Computed values

We ran r²SCAN+rVV10 on fluorine atom bound to the bare gold(111) surface (coverage 0.86 per nm²) (remark: the real surface's reconstruction is left out) and found that its shortest bond from adsorbate F to surface Au is 2.35 Å.